Relaxed structures from a DFT study of interstitial W in MgZn3Se4 (P-43m)

They can include metastable forms and reference structures, such as a clean host or a free molecule. Learned potentials proposed many of the starting structures, and made any amorphous part.

A periodic cell (Mg6Se24WZn18, charge +5, net moment 1 μB), relaxed in r2SCAN:
49
Lattice="-5.7376 -5.7376 5.7376 -5.7376 5.7376 5.7376 -5.7376 0 -11.4751" pbc="T T T"
Se -7.194 1.402 -7.248
Zn -8.604 -2.535 -5.74
Mg -5.72 0.015 -5.705
Zn -8.604 2.573 -5.748
Se -9.919 -4.344 -4.336
Se -7.141 -1.466 -4.244
Se -10.012 1.405 -4.24
Zn -11.171 3.184 -3.177
Zn -8.51 -0.005 -2.867
Zn -2.895 -0.034 -2.864
Zn -11.772 -2.552 -2.569
Zn -5.374 2.544 -2.564
Se -9.91 -1.533 -1.534
Se -4.275 -1.446 -1.473
Se -7.205 1.49 -1.475
Se -7.129 -4.207 -1.448
Se -15.68 -1.408 -1.403
Se -13.023 1.398 -1.41
Se -10.001 4.256 -1.427
W -14.341 -0.002 -0.005
Mg -11.138 -0.007 -0.005
Mg -5.739 -0.018 -0.005
Mg -0.335 -0.006 0.002
Zn -8.558 2.86 0.03
Zn -8.539 -2.867 0.056
Se -9.958 -4.281 1.426
Se -13.01 -1.411 1.396
Se -1.562 -1.533 1.532
Se -7.201 -1.444 1.467
Se -9.936 1.502 1.506
Se -4.27 1.489 1.465
Se -7.222 4.305 1.458
Zn -6.097 2.548 2.56
Zn -5.818 -2.861 2.856
Zn -8.581 -0.036 2.862
Zn -2.967 -0.005 2.861
Zn -11.393 2.875 2.872
Zn -14.289 0.029 3.198
Se -7.272 -4.234 4.225
Se -4.332 -1.468 4.24
Se -9.992 -1.434 4.277
Se -7.251 1.457 4.305
Zn -8.652 -2.878 5.702
Mg -11.475 -0.019 5.736
Mg -5.754 0.014 5.699
Zn -8.672 2.871 5.676
Se -7.211 -1.481 7.159
Se -10.08 1.53 7.18
Zn -8.656 0.031 8.274

A periodic cell (Mg6Se24WZn18, charge +4, net moment 2 μB), relaxed in r2SCAN with forces of up to 0.15 eV/Å left:
49
Lattice="-5.7376 -5.7376 5.7376 -5.7376 5.7376 5.7376 -5.7376 0 -11.4751" pbc="T T T"
Se -7.175 -1.386 -9.974
Zn -8.595 0.064 -8.614
Se -7.22 1.553 -7.254
Zn -8.887 -3.105 -6.061
Mg -5.718 0.043 -6.019
Zn -8.598 2.916 -5.78
Mg -11.438 -5.699 -5.708
Se -10.032 1.557 -4.334
Se -9.983 -4.195 -4.249
Se -7.107 -1.359 -4.206
Zn -11.539 -2.818 -2.944
Zn -14.335 -0.007 -2.863
Zn -8.866 0.07 -2.919
W -5.706 0.103 -2.857
Zn -11.466 2.918 -2.894
Zn -2.573 0.079 -2.813
Se -7.205 -4.278 -1.462
Se -10.062 -1.432 -1.498
Se -4.32 -1.366 -1.498
Se -12.911 1.509 -1.513
Se -7.183 1.494 -1.497
Se -9.922 4.265 -1.529
Se -15.718 -1.397 -1.434
Zn -8.366 -2.563 -0.279
Mg -11.502 0.058 -0.023
Mg -5.746 0.062 0.29
Zn -8.823 3.195 0.297
Se -12.959 -1.41 1.418
Se -10.004 -4.26 1.485
Se -7.263 -1.471 1.533
Se -9.971 1.454 1.453
Se -4.229 1.564 1.515
Se -7.118 4.309 1.513
Zn -14.322 0.042 2.803
Zn -5.703 -2.812 2.892
Zn -11.48 -2.54 2.868
Zn -8.609 0.039 2.938
Zn -11.447 2.675 2.866
Zn -5.653 2.911 2.962
Se -4.267 -1.377 4.241
Se -7.145 -4.17 4.337
Se -9.979 -1.418 4.311
Se -7.208 1.534 4.258
Mg -5.749 0.034 5.715
Zn -8.58 -2.807 5.779
Mg -11.428 0.058 5.757
Zn -8.313 2.633 6.065
Se -7.208 -1.393 7.185
Se -10.018 1.501 7.257

A periodic cell (Mg6Se24WZn18, charge +4, net moment 2 μB), relaxed in r2SCAN:
49
Lattice="-5.7376 -5.7376 5.7376 -5.7376 5.7376 5.7376 -5.7376 0 -11.4751" pbc="T T T"
Se -7.22 1.491 -7.174
Zn -8.652 -2.851 -5.79
Zn -8.908 2.929 -5.767
Mg -5.785 -0.278 -5.73
Se -10.032 -4.26 -4.308
Se -10.098 1.476 -4.276
Se -7.3 -1.533 -4.199
Zn -8.351 0.328 -3.161
Zn -11.535 -2.837 -3.108
Zn -11.556 2.898 -2.885
Zn -5.722 -2.853 -2.834
Zn -2.62 -0.331 -2.565
Zn -5.746 2.917 -2.601
Se -13.005 1.519 -1.505
Se -9.995 4.215 -1.511
Se -7.18 -4.271 -1.445
Se -10.101 -1.528 -1.391
Se -4.331 -1.479 -1.406
Se -7.251 1.484 -1.409
W -11.579 -2.861 0.015
Zn -8.389 -2.839 0.048
Mg -5.753 0.024 0.041
Mg -0.063 0.033 -0.028
Mg -11.508 0.271 0.01
Zn -8.641 2.897 0.063
Se -10.114 -4.209 1.418
Se -12.96 -1.469 1.464
Se -7.214 -1.418 1.526
Se -10.006 1.518 1.521
Se -4.283 1.492 1.487
Se -7.199 4.248 1.461
Zn -3.183 -0.307 2.586
Zn -5.773 -2.898 2.861
Zn -8.624 0.029 2.899
Zn -5.778 2.822 2.887
Zn -14.629 0.289 3.144
Se -7.27 -4.247 4.247
Se -4.344 -1.487 4.289
Se -9.988 -1.427 4.314
Se -7.251 1.489 4.271
Zn -8.635 -2.892 5.745
Mg -5.816 0.004 5.698
Mg -11.462 0.004 5.796
Zn -8.646 2.819 5.751
Se -7.284 -1.43 7.185
Se -10.038 1.491 7.228
Se -7.22 4.263 7.16
Zn -8.657 0.033 8.59
Se -10.084 -1.41 9.951

A periodic cell (Mg6Se24WZn18, charge +1, net moment 1 μB), relaxed in r2SCAN:
49
Lattice="-5.7376 -5.7376 5.7376 -5.7376 5.7376 5.7376 -5.7376 0 -11.4751" pbc="T T T"
Zn -8.6 -0.002 -8.596
Se -7.198 1.474 -7.208
Zn -8.707 -2.937 -5.836
Mg -5.785 -0.052 -5.768
Zn -8.605 2.891 -5.779
Se -7.328 -1.505 -4.37
Se -10.056 -4.301 -4.326
Se -12.912 -1.452 -4.273
Se -10.078 1.533 -4.333
Se -4.416 1.362 -4.16
Zn -8.676 0.142 -3.036
Zn -11.464 -2.91 -2.91
Zn -11.542 2.898 -2.883
Zn -2.902 -0.034 -2.831
Zn -5.796 2.879 -2.825
Se -9.968 -1.541 -1.455
W -7.247 -1.475 -1.548
Se -12.958 1.447 -1.503
Se -10.026 4.254 -1.499
Se -7.336 -4.244 -1.444
Se -4.347 -1.426 -1.378
Se -7.208 1.424 -1.4
Mg -11.496 -0.031 -0.035
Mg -0.076 0.006 -0.045
Zn -8.642 2.885 0.002
Mg -5.608 0.178 0.123
Zn -8.816 -3.075 0.153
Se -7.228 -1.478 1.287
Se -1.527 -1.468 1.434
Se -10.023 1.443 1.429
Se -12.96 -1.475 1.471
Se -7.248 4.276 1.469
Se -4.194 1.589 1.553
Zn -5.761 -2.897 2.777
Zn -14.405 0.002 2.809
Zn -8.614 -0.023 2.812
Zn -11.411 2.814 2.758
Zn -5.762 2.914 2.893
Se -7.254 -4.231 4.22
Se -10.025 -1.452 4.242
Se -4.328 -1.475 4.191
Se -7.251 1.472 4.217
Zn -8.59 -2.809 5.723
Mg -11.526 0.011 5.707
Mg -5.767 0.001 5.678
Zn -8.654 2.813 5.746
Se -10.037 1.421 7.183
Zn -8.614 -0.022 8.579
Se -10.023 -1.434 10.01

A periodic cell (Mg6Se24WZn18, charge +1, net moment 1 μB), relaxed in r2SCAN:
49
Lattice="-5.7376 -5.7376 5.7376 -5.7376 5.7376 5.7376 -5.7376 0 -11.4751" pbc="T T T"
Mg -5.737 -0.003 -11.453
Zn -8.491 -0.156 -8.594
Se -7.114 1.448 -7.198
W -9.944 1.462 -7.17
Se -10.068 -1.449 -7.106
Zn -8.57 -2.863 -5.693
Mg -5.704 -0.044 -5.706
Zn -8.467 2.904 -5.601
Mg -11.596 -0.169 -5.546
Se -9.994 -4.273 -4.264
Se -10.035 1.374 -4.288
Se -12.912 4.223 -4.27
Se -7.162 -1.496 -4.241
Se -13.042 -1.566 -4.144
Zn -11.413 -2.855 -2.851
Zn -8.548 -0.045 -2.858
Zn -11.465 2.819 -2.866
Zn -14.361 -0.007 -2.813
Zn -2.913 0.037 -2.831
Se -7.205 -4.257 -1.456
Se -7.187 1.46 -1.453
Se -10.013 4.237 -1.493
Se -4.233 -1.484 -1.429
Se -9.984 -1.449 -1.449
Se -12.943 1.462 -1.442
Zn -8.609 -2.877 0.011
Mg -11.438 0.022 0.03
Mg -5.734 -0.028 0.036
Zn -8.649 2.824 -0.027
Se -7.328 4.366 1.379
Se -10.02 -4.253 1.482
Se -7.191 -1.503 1.476
Se -12.907 -1.433 1.529
Se -9.954 1.452 1.533
Se -4.34 1.5 1.562
Zn -5.912 3.058 2.71
Zn -11.445 -2.872 2.911
Zn -5.749 -2.874 2.884
Zn -14.352 0.015 2.904
Zn -8.531 -0.045 2.89
Zn -11.442 2.854 2.907
Se -4.34 4.216 4.245
Se -7.212 -4.275 4.301
Se -9.972 -1.461 4.308
Se -7.044 1.454 4.29
Mg -11.448 0.037 5.739
Zn -8.565 2.837 5.745
Zn -8.633 -2.904 5.777
Se -9.98 1.473 7.24

A periodic cell (Mg6Se24WZn18, charge +1, net moment 3 μB), relaxed in r2SCAN with forces of up to 0.12 eV/Å left:
49
Lattice="-5.7376 -5.7376 5.7376 -5.7376 5.7376 5.7376 -5.7376 0 -11.4751" pbc="T T T"
Se -7.217 1.466 -7.226
Zn -8.701 -2.892 -5.752
Zn -8.627 2.871 -5.807
Mg -5.828 -0.006 -5.702
Se -10.055 -4.307 -4.302
Se -10.086 1.56 -4.312
Se -12.902 -1.446 -4.235
Se -7.361 -1.413 -4.219
Se -4.413 1.459 -4.191
Zn -11.452 -2.908 -2.891
Zn -8.626 0.313 -2.887
Zn -11.622 2.884 -2.917
Zn -2.959 0.053 -2.815
W -7.141 -1.682 -1.591
Se -9.878 -1.512 -1.516
Se -12.984 1.477 -1.464
Se -10.18 4.267 -1.496
Se -4.416 -1.407 -1.422
Se -7.233 1.745 -1.437
Mg -11.448 -0.023 -0.099
Zn -8.685 -3.22 0.031
Mg -0.073 0.015 -0.047
Mg -5.699 0.288 0.007
Zn -8.681 3.067 0.007
Se -7.171 -1.495 1.233
Se -1.568 -1.46 1.389
Se -12.962 -1.447 1.359
Se -9.966 1.42 1.366
Se -4.236 1.593 1.521
Se -7.291 4.294 1.588
Zn -5.722 -2.883 2.777
Zn -14.494 -0.157 2.758
Zn -8.546 -0.012 2.76
Zn -2.888 0.002 2.844
Zn -11.504 -2.679 2.871
Zn -11.478 2.415 2.86
Zn -5.773 2.902 2.927
Se -7.23 -4.21 4.222
Se -4.308 -1.465 4.219
Se -9.91 -1.431 4.226
Se -7.241 1.458 4.24
Se -13.069 1.059 4.329
Zn -8.546 -2.821 5.746
Mg -5.753 0.003 5.715
Zn -8.702 2.833 5.698
Mg -11.444 -0.169 5.812
Se -10.023 1.417 7.181
Zn -8.612 -0.007 8.611
Se -10.031 -1.432 10.009

A periodic cell (Mg6Se24WZn18, net moment 4 μB), relaxed in r2SCAN:
49
Lattice="-5.7376 -5.7376 5.7376 -5.7376 5.7376 5.7376 -5.7376 0 -11.4751" pbc="T T T"
Se -7.357 1.398 -7.245
Zn -8.568 -2.956 -5.909
Mg -5.713 0.148 -5.785
Zn -8.595 2.973 -5.826
Mg -11.402 0.005 -5.692
Se -6.847 -1.793 -4.634
Se -10.069 1.7 -4.36
Se -9.968 -4.232 -4.273
Se -4.252 1.411 -4.156
Zn -8.664 0.317 -2.951
Zn -11.627 -2.966 -2.892
Zn -11.519 2.98 -2.879
Zn -2.855 -0.044 -2.785
W -8.304 -2.098 -2.602
Se -12.912 1.399 -1.621
Se -7.191 1.71 -1.482
Se -10.028 4.34 -1.482
Se -4.252 -1.509 -1.437
Se -10.357 -1.833 -1.146
Mg -5.871 -0.004 -0.161
Mg -17.182 0.011 -0.017
Mg -11.462 0.119 0.006
Zn -8.6 3.002 0.015
Zn -8.553 -2.977 0.142
Se -12.925 -1.415 1.409
Se -1.494 -1.398 1.447
Se -9.845 1.415 1.449
Se -4.353 1.438 1.376
Se -7.147 -1.498 1.466
Se -7.191 4.31 1.516
Zn -11.43 -2.761 2.835
Zn -14.346 -0.07 2.823
Zn -3.001 -0.024 2.796
Zn -5.726 2.848 2.841
Zn -5.709 -2.905 2.86
Zn -8.483 -0.02 2.882
Zn -11.302 2.752 2.877
Se -9.937 -1.433 4.246
Se -7.183 -4.269 4.272
Se -4.281 -1.501 4.264
Se -12.904 1.344 4.274
Se -7.137 1.462 4.291
Zn -8.632 -2.91 5.706
Zn -8.543 2.867 5.73
Mg -11.399 -0.054 5.78
Se -7.197 -1.514 7.138
Se -9.965 1.483 7.176
Zn -8.59 -0.049 8.498
Se -10.01 -1.423 9.927

A periodic cell (Mg6Se24WZn18, net moment 4 μB), relaxed in r2SCAN with forces of up to 0.21 eV/Å left:
49
Lattice="-5.7376 -5.7376 5.7376 -5.7376 5.7376 5.7376 -5.7376 0 -11.4751" pbc="T T T"
Se -7.222 1.265 -7.251
Mg -5.719 -0.114 -5.774
Zn -8.638 -2.918 -5.748
Zn -8.656 2.603 -5.742
Se -10.06 -4.277 -4.26
Se -7.194 -1.563 -4.297
Se -4.277 1.394 -4.313
Se -10.044 1.25 -4.241
Zn -11.39 2.836 -2.98
Zn -8.599 -0.159 -2.873
Zn -2.854 -0.048 -2.913
Zn -11.601 -2.899 -2.786
Zn -5.687 2.723 -2.841
Se -10.023 -1.554 -1.461
Se -4.271 -1.485 -1.524
Se -7.219 1.374 -1.512
Se -12.936 1.46 -1.5
Se -9.972 4.21 -1.53
Se -7.209 -4.23 -1.43
W -14.336 -0.691 -0.074
Zn -8.551 2.851 -0.065
Zn -8.614 -2.887 0.033
Mg -5.748 -0.066 -0.025
Mg -0.14 0.049 -0.004
Mg -11.335 0.065 -0.041
Se -7.208 4.23 1.412
Se -7.224 -1.489 1.472
Se -4.268 1.37 1.452
Se -9.915 1.506 1.45
Se -12.601 -1.189 1.748
Zn -5.771 -2.936 2.837
Zn -2.888 -0.153 2.832
Zn -5.811 2.707 2.772
Zn -11.456 2.804 2.849
Zn -8.64 -0.054 2.862
Zn -14.349 0.048 2.92
Se -7.3 -4.243 4.239
Se -4.307 -1.559 4.248
Se -10.029 -1.508 4.271
Se -7.221 1.392 4.263
Zn -8.675 -2.894 5.737
Mg -5.787 -0.12 5.721
Mg -11.486 -0.018 5.714
Zn -8.618 2.855 5.65
Se -10.021 1.511 7.112
Se -7.269 -1.532 7.215
Se -7.208 4.183 7.156
Zn -8.629 0.045 8.49
Se -10.396 -1.189 9.642

A periodic cell (Mg6Se24WZn18, charge +4, net moment 2 μB), relaxed in r2SCAN with forces of up to 0.22 eV/Å left:
49
Lattice="-5.7376 -5.7376 5.7376 -5.7376 5.7376 5.7376 -5.7376 0 -11.4751" pbc="T T T"
Mg -5.747 -0.005 -11.461
Zn -8.556 -0.099 -8.549
Se -10.026 -1.458 -7.152
Se -7.22 1.478 -7.189
Zn -8.623 -2.889 -5.707
Mg -5.791 -0.047 -5.748
Mg -11.448 0.073 -5.713
Zn -8.601 2.89 -5.745
Se -10.031 -4.242 -4.256
Se -7.192 -1.481 -4.178
Se -10.002 1.56 -4.224
Se -12.886 4.282 -4.216
Se -12.805 -1.35 -4.081
Se -4.376 1.365 -4.041
Zn -8.778 -0.043 -3.026
Zn -2.777 -0.253 -2.929
Zn -11.393 -2.901 -2.768
Zn -14.343 0.046 -2.753
Zn -11.452 2.92 -2.768
Se -7.187 -4.149 -1.382
Se -6.98 1.425 -1.357
Se -12.922 1.522 -1.415
Se -9.921 4.289 -1.401
Se -9.87 -1.489 -1.324
Se -4.301 -1.313 -1.302
Mg -6.976 -1.216 -1.078
W -4.383 1.356 -1.11
Mg -11.449 0.048 0
Zn -8.596 2.888 0.074
Zn -8.652 -2.996 0.364
Se -13.015 -1.345 1.444
Se -4.27 1.411 1.357
Se -7.104 4.227 1.43
Se -7.157 -1.44 1.483
Se -9.922 1.422 1.511
Zn -5.66 -2.792 2.819
Zn -11.662 -2.705 2.763
Zn -11.375 2.8 2.779
Zn -8.522 -0.038 2.904
Zn -14.378 0.104 2.916
Zn -5.742 2.876 2.927
Se -7.388 -4.246 4.303
Se -10.003 -1.598 4.329
Se -7.237 1.496 4.302
Se -4.28 4.265 4.273
Mg -11.437 0.054 5.747
Zn -8.525 2.853 5.905
Zn -8.409 -2.664 6.036
Se -9.99 1.46 7.257

A periodic cell (Mg6Se24WZn18, charge +1, net moment 1 μB), relaxed in r2SCAN:
49
Lattice="-5.7376 -5.7376 5.7376 -5.7376 5.7376 5.7376 -5.7376 0 -11.4751" pbc="T T T"
Se -7.213 1.389 -7.128
Zn -8.635 -2.87 -5.783
Zn -8.659 2.853 -5.741
Mg -5.937 -0.164 -5.595
Se -10.071 -4.279 -4.363
Se -7.357 -1.557 -4.162
Se -10.045 1.479 -4.241
Zn -11.66 -2.828 -2.988
Zn -2.916 -0.028 -2.935
Zn -11.546 2.888 -2.89
Zn -5.776 2.865 -2.904
Zn -5.806 -2.883 -2.829
Zn -8.674 0.003 -2.826
W -10.073 -4.26 -1.527
Se -4.332 -1.443 -1.493
Se -12.98 1.461 -1.492
Se -7.251 1.489 -1.48
Se -7.336 -4.229 -1.404
Se -10.009 -1.509 -1.392
Se -10.123 4.303 -1.402
Mg -0.091 -0.029 -0.056
Mg -11.52 0.012 -0.001
Mg -5.749 0.054 -0.007
Zn -8.64 2.882 0.024
Zn -8.481 -2.666 0.175
Se -10.053 -4.264 1.32
Se -12.974 -1.492 1.435
Se -1.522 -1.469 1.452
Se -10.07 1.485 1.481
Se -4.269 1.485 1.484
Se -7.233 4.238 1.479
Se -7.158 -1.346 1.59
Zn -14.403 -0.136 2.733
Zn -5.739 -2.88 2.899
Zn -2.889 -0.021 2.853
Zn -8.675 0.063 2.924
Zn -5.757 2.851 2.882
Se -7.282 -4.269 4.213
Se -10.073 -1.468 4.243
Se -4.292 -1.453 4.276
Se -7.25 1.502 4.298
Se -4.29 4.261 4.26
Zn -8.664 -2.878 5.695
Mg -11.561 -0.02 5.734
Mg -5.761 0.024 5.737
Zn -8.676 2.895 5.729
Se -7.291 -1.434 7.163
Se -10.076 1.476 7.177
Zn -8.68 0.024 8.594

A periodic cell (Mg6Se24WZn18, net moment 4 μB), relaxed in r2SCAN with forces of up to 0.16 eV/Å left:
49
Lattice="-5.7376 -5.7376 5.7376 -5.7376 5.7376 5.7376 -5.7376 0 -11.4751" pbc="T T T"
Se -7.173 1.368 -7.189
Mg -11.45 -5.603 -5.73
Zn -8.607 -2.726 -5.709
Mg -5.663 -0.029 -5.688
Zn -8.554 2.787 -5.619
Se -9.862 -4.291 -4.27
Se -7.181 -1.416 -4.215
Se -9.981 1.436 -4.159
Zn -2.867 -0.041 -2.959
Zn -11.335 -2.91 -2.872
Zn -11.42 2.991 -2.902
Zn -8.577 -0.014 -2.79
Zn -14.287 0.261 -2.848
W -14.099 -2.192 -2.711
Se -4.269 -1.42 -1.513
Se -7.18 1.491 -1.458
Se -9.943 4.325 -1.482
Se -7.139 -4.259 -1.43
Se -9.986 -1.472 -1.437
Se -12.891 1.732 -1.439
Mg -11.564 0.033 -0.118
Zn -8.556 -2.848 -0.002
Mg -5.714 0.025 -0.008
Zn -8.624 2.857 -0.03
Se -1.439 -1.4 1.413
Se -10.06 1.469 1.405
Se -7.2 4.253 1.404
Se -9.976 -4.232 1.455
Se -12.902 -1.465 1.452
Se -7.211 -1.406 1.46
Se -4.226 1.528 1.476
Zn -2.861 -0.066 2.838
Zn -8.715 -0.026 2.809
Zn -5.909 2.798 2.847
Zn -11.471 -2.869 2.854
Zn -5.753 -2.789 2.856
Zn -14.231 0.003 2.89
Zn -11.463 2.865 2.863
Se -7.18 -4.336 4.125
Se -7.354 1.416 4.232
Se -10.035 -1.48 4.26
Se -4.287 -1.392 4.257
Se -4.613 3.927 4.574
Zn -8.581 -2.938 5.548
Mg -5.692 0.185 5.675
Zn -8.601 2.955 5.69
Mg -11.387 0.032 5.802
Se -6.852 -1.755 6.789
Se -10.006 1.642 7.18

A periodic cell (Mg6Se24WZn18, net moment 4 μB), relaxed in r2SCAN with forces of up to 0.16 eV/Å left:
49
Lattice="-5.7376 -5.7376 5.7376 -5.7376 5.7376 5.7376 -5.7376 0 -11.4751" pbc="T T T"
Zn -8.493 0.027 -8.657
Se -7.149 1.499 -7.252
Se -9.782 -1.419 -7.184
Mg -5.773 -0.064 -5.818
Zn -8.594 2.845 -5.778
Zn -8.488 -2.882 -5.733
Se -9.936 -4.278 -4.32
Se -4.391 1.431 -4.274
Se -9.994 1.458 -4.318
Se -12.855 4.261 -4.283
Se -7.198 -1.442 -4.243
Zn -11.457 -2.904 -2.984
Zn -2.967 -0.141 -2.885
Zn -14.198 -0.042 -2.899
Zn -8.618 0.016 -2.884
Zn -11.445 2.829 -2.891
Zn -5.81 2.916 -2.868
Zn -5.821 -2.86 -2.836
Se -10.072 -1.484 -1.589
Se -7.242 -4.307 -1.474
Se -15.678 -1.474 -1.533
Se -12.867 1.44 -1.466
Se -7.22 1.501 -1.492
Se -9.985 4.249 -1.503
Se -4.314 -1.569 -1.431
Zn -8.714 -2.901 -0.142
Mg -5.654 0.07 -0.066
Mg -17.091 -0.052 -0.013
Mg -11.406 -0.02 -0.003
Zn -8.61 2.868 0.003
Se -7.569 -1.056 1.095
Se -12.945 -1.463 1.412
Se -4.313 1.462 1.548
Se -10.096 1.571 1.473
Se -7.21 4.264 1.465
W -7.875 -3.071 2.568
Zn -14.332 -0.032 2.833
Zn -5.458 -2.801 2.877
Zn -8.704 0.135 2.89
Zn -5.76 2.883 2.887
Se -10.047 -1.43 4.282
Se -7.173 1.455 4.254
Se -7.504 -4.577 4.588
Mg -5.673 -0.047 5.652
Zn -8.506 2.861 5.735
Zn -8.713 -2.849 5.826
Mg -11.486 0.115 5.851
Se -7.153 -1.502 7.117
Se -9.803 1.428 7.197

A periodic cell (Mg6Se24WZn18, charge -1, net moment 1 μB), relaxed in r2SCAN with forces of up to 0.23 eV/Å left:
49
Lattice="-5.7376 -5.7376 5.7376 -5.7376 5.7376 5.7376 -5.7376 0 -11.4751" pbc="T T T"
Se -7.402 1.239 -7.038
Mg -5.758 -0.053 -5.696
Zn -8.681 -2.894 -5.617
Se -10.066 -4.279 -4.156
Se -7.206 -1.491 -4.2
Se -4.318 1.457 -4.235
Se -10.255 1.21 -3.99
Zn -2.905 -0.039 -2.869
Zn -5.731 -2.856 -2.809
W -12.011 -0.549 -2.793
Zn -8.446 0.061 -2.791
Zn -11.443 3.009 -2.801
Zn -11.693 -3.056 -2.693
Se -7.223 -4.224 -1.429
Se -4.266 -1.47 -1.411
Se -7.114 1.542 -1.402
Se -9.942 4.341 -1.43
Se -9.833 -1.237 -1.285
Se -12.767 1.652 -1.286
Zn -13.415 -1.891 -1.089
Mg -5.735 -0.002 0.05
Zn -8.642 2.845 0.001
Zn -8.656 -2.893 0.07
Mg -11.513 -0.01 0.179
Se -7.255 4.304 1.414
Se -13.056 -1.533 1.487
Se -7.213 -1.475 1.504
Se -4.281 1.47 1.515
Se -9.993 1.502 1.551
Zn -11.503 -2.801 2.838
Zn -2.857 -0.094 2.837
Zn -5.81 2.935 2.809
Zn -5.779 -2.912 2.869
Zn -14.293 0.022 2.869
Zn -8.601 -0.004 2.892
Se -7.264 -4.304 4.24
Se -4.219 -1.579 4.202
Se -10.055 -1.438 4.242
Se -7.233 1.533 4.199
Se -4.488 4.192 4.365
Mg -5.519 0.178 5.451
Zn -8.738 -2.952 5.658
Mg -11.484 0.034 5.739
Mg -5.772 -5.686 5.769
Zn -8.606 2.819 5.776
Se -7.121 -1.397 6.561
Se -10.018 1.443 7.244
Se -7.196 4.249 7.182
Zn -8.762 -0.131 8.708

A periodic cell (Mg6Se24WZn18, charge -1, net moment 3 μB), relaxed in r2SCAN with forces of up to 0.19 eV/Å left:
49
Lattice="-5.7376 -5.7376 5.7376 -5.7376 5.7376 5.7376 -5.7376 0 -11.4751" pbc="T T T"
Se -7.311 1.212 -7.15
Mg -5.768 -0.064 -5.686
Zn -8.73 -2.823 -5.601
Se -9.973 -4.433 -4.268
Se -7.24 -1.477 -4.178
Se -4.299 1.437 -4.239
Se -10.184 1.283 -4.045
Zn -11.513 -3.157 -2.869
Zn -2.886 -0.022 -2.851
Zn -5.756 -2.843 -2.794
Zn -14.433 0.071 -2.777
Zn -8.467 0.093 -2.79
Zn -11.494 2.945 -2.819
W -11.675 -0.688 -2.725
Se -7.219 -4.285 -1.445
Se -4.288 -1.445 -1.426
Se -12.982 1.631 -1.388
Se -7.111 1.565 -1.409
Se -9.994 4.272 -1.42
Zn -13.273 -2.005 -1.145
Se -9.706 -1.129 -1.101
Mg -5.776 -0.011 0.041
Zn -8.632 2.845 0.019
Zn -8.598 -2.947 0.074
Mg -11.62 0.035 0.157
Se -7.243 4.308 1.432
Se -13.036 -1.592 1.475
Se -7.238 -1.461 1.522
Se -4.289 1.435 1.489
Se -10.057 1.526 1.532
Zn -11.468 -2.802 2.838
Zn -5.753 2.936 2.794
Zn -5.811 -2.857 2.9
Zn -14.286 -0.091 2.887
Zn -2.913 -0.114 2.854
Zn -8.643 0.031 2.882
Se -10.029 -1.459 4.248
Se -7.23 1.564 4.177
Se -4.316 4.226 4.238
Se -7.224 -4.309 4.288
Se -4.333 -1.506 4.292
Mg -5.725 0.123 5.61
Zn -8.684 -2.961 5.702
Zn -8.628 2.847 5.737
Mg -5.727 5.667 5.708
Mg -11.45 0.014 5.753
Se -7.562 -1.108 6.8
Se -10.073 1.546 7.233
Se -7.222 4.239 7.173

A periodic cell (Mg12Se48WZn36, charge -1, net moment 1 μB), relaxed in r2SCAN:
97
Lattice="5.7376 11.4751 5.7376 5.7376 5.7376 -11.4751 -5.7376 11.4751 -5.7376" pbc="T T T"
Se 0.922 18.77 -15.643
Zn 2.865 11.469 -14.332
Zn 0.021 14.351 -14.313
Se 1.546 15.757 -12.986
Se 4.266 24.538 -12.823
Se 4.28 18.891 -12.65
Mg -0.022 11.485 -11.453
Zn 2.902 14.331 -11.513
Mg 0.046 17.249 -11.544
Mg 5.738 17.219 -11.458
Zn 2.84 8.621 -11.441
Zn 2.818 20.194 -11.251
Se 1.49 12.975 -10.058
Se 4.133 10.124 -9.984
Se 7.147 13.008 -9.982
Se -1.434 15.797 -10.047
Se 4.232 15.779 -10.009
Se 7.185 18.697 -9.986
Se 7.181 24.39 -9.997
Se 1.402 18.695 -9.944
Se 4.255 21.597 -9.888
Zn 0.042 14.38 -8.703
Zn 2.829 5.785 -8.552
Zn 5.672 14.391 -8.595
Zn 2.831 17.219 -8.59
Zn 8.571 17.235 -8.584
Zn 5.719 20.1 -8.586
Zn 0.049 8.695 -8.511
Zn 5.4 8.749 -8.463
Zn 2.701 11.48 -8.502
Zn 8.565 11.698 -8.491
Zn 2.817 23.017 -8.51
Se -1.31 12.83 -7.444
Se 7.208 10.003 -7.21
Se 4.262 12.937 -7.223
Se 1.449 15.738 -7.194
Se 7.168 15.766 -7.179
Se 4.243 18.682 -7.207
Se 9.974 18.708 -7.209
Se 1.424 21.49 -7.17
Se 7.187 21.49 -7.194
Se 4.259 24.466 -7.159
Se 4.134 7.239 -7.071
Se 1.301 10.159 -7.052
Zn -2.689 14.154 -5.923
Zn 2.887 14.335 -5.757
Mg 11.367 17.132 -5.798
Zn 2.856 2.914 -5.705
Zn 2.693 8.718 -5.723
Mg 5.704 11.474 -5.725
Mg 0.003 17.221 -5.728
Mg 5.714 17.249 -5.712
Zn 2.843 20.074 -5.733
Zn 8.543 14.405 -5.645
Mg -0.871 12.238 -4.964
Se -1.313 9.747 -4.395
Se 4.252 9.99 -4.258
Se 1.567 12.87 -4.349
Se 4.253 15.751 -4.279
Se 1.447 18.695 -4.252
Se 4.266 21.437 -4.298
Se 1.484 7.147 -4.246
Se 7.155 12.946 -4.237
Se 9.967 15.761 -4.19
Se 7.18 18.708 -4.238
Se -1.449 16.024 -4.054
W -2.669 13.791 -3.402
Zn -2.679 11.267 -3.065
Zn 0.02 14.203 -3.008
Zn 2.888 5.712 -2.86
Zn 2.874 11.459 -2.869
Zn 5.686 14.355 -2.853
Zn 2.844 17.185 -2.864
Zn 2.877 22.924 -2.943
Zn 0.015 2.891 -2.849
Zn 0.046 8.503 -2.833
Zn 5.67 8.61 -2.819
Zn 0.001 20.109 -2.842
Se 1.447 10.013 -1.462
Se 1.433 15.708 -1.506
Se 7.167 15.742 -1.454
Se 4.269 18.641 -1.517
Se 1.5 21.495 -1.457
Se 1.54 4.225 -1.447
Se -1.431 7.141 -1.435
Se 4.233 7.209 -1.417
Se 4.237 12.948 -1.447
Mg 0.047 5.671 0.044
Zn 2.84 8.632 0.03
Mg 5.7 11.493 0.022
Zn 2.825 14.365 -0.004
Mg -0.012 17.182 -0.017
Mg 5.704 17.219 0.014
Zn 2.866 19.985 -0.033
Se 4.246 10.023 1.503
Se 7.185 12.956 1.464
Se 4.255 15.733 1.481
